Simulation summary

Calculations on Sc2NiBi in Amm2 with r2SCAN yield a formation energy of -0.51 eV per atom.

Calculations on Ag3TaTi4 in P4/mmm, #123 with r²SCAN+rVV10 yield a volume of 16.9 Å³ per atom.

Calculations on AlNi4Ge3 in Im-3m, #229 with LDA yield a transverse speed of sound in a polycrystal of 2.021 km/s and an elastic Debye temperature of 298.1 K.

With r²SCAN+SOC, we obtain for AuAgMg2Ba in I4mm, #107 a density of states within about 0.2 eV of the Fermi level of 0.470 states/eV per atom.

Calculations on NaBeAs in P-6m2 with HISS yield a calculated band gap of 1.27 eV.

Calculations on MoTiGe2Si2 in Amm2, #38 (+1% uniaxial strain parallel to [001]) with SOGGA yield a calculated band gap of 0.00 eV.

Calculations on Nb2Ba2Se2OF2 in I4/mmm, #139 with PBEsol yield a bulk modulus of 84 GPa.

With r2SCAN, we obtain for Mo5V3 in P4/mmm, #123 (external pressure of 8 GPa) (remark: without LO-TO splitting) a highest zone-center phonon frequency of 324 cm⁻¹.

With PBEsol+D3(BJ)-ATM, we obtain for SnPd2Cu in Fm-3m, #225 a density of states within about 0.2 eV of the Fermi level of 0.378 states/eV per atom and a mean Fermi velocity of 9.203 10⁵ m/s.

Calculations on ZnSrAsF in P4/nmm, #129 (keeping the BaZnAsF lattice) with PBEsol (remark: without LO-TO splitting) yield a highest zone-center phonon frequency of 256 cm⁻¹.

Calculations on InSbGeTe4 in R3m, #160 ((0001)-plane biaxial strain: +2%, cell clamped out of plane) with HSEsol+SOC yield a calculated smallest direct gap of 0.538 eV.

With PBEsol, we obtain for LaSO3Cl in P21/m, #11 a volume of 22.2 Å³ per atom.

With r2SCAN, we obtain for HfTiZn2 in P4mm a density of states within about 0.2 eV of the Fermi level of 0.745 states/eV per atom and a mean Fermi velocity of 3.114 10⁵ m/s.

With PET-OMat-S (machine-learned potential), we obtain for BiCa4S2I in I4/mmm, #139 a lowest optical phonon at the zone centre (negative if imaginary) of -47.76 cm⁻¹.

Calculations on Pb2S3 in C2/m, #12 with BEEF-vdW (remark: doubtful) yield a volume of 29.2 Å³ per atom.

Calculations on Ga2NP in Cm, #8 with BEEF-vdW yield a density of states within about 0.4 eV of the Fermi level of 0.079 states/eV per atom.